First-principles data

Compound; Space group; Theory; Remark; Result
Fe2PdNi; P4/mmm; EAM (force field); doubtful: it relaxed to a cell whose proportions differ from the given one's by over 8%; "C44 98.56 GPa; νH 0.359"
TiWSe2; P-3m1; PET-OMat-S (machine-learned potential); -; "C44 133.1 GPa; νH 0.264; isotropic aggregate VP 5.149 km s⁻¹; vt (polycrystal) 2.917 km s⁻¹; Debye characteristic temperature from elastic data 376.3 K"
InBP2; P3m1; PET-MAD-S 1.6 (machine-learned potential); -; C44 43.15 GPa
YSc2Al2P5; R3m; MACE-MPA-0 (machine-learned potential); -; "C44 44.71 GPa; νH 0.277; isotropic aggregate VP 6.766 km s⁻¹; vt (polycrystal) 3.759 km s⁻¹; Debye characteristic temperature from elastic data 472.1 K"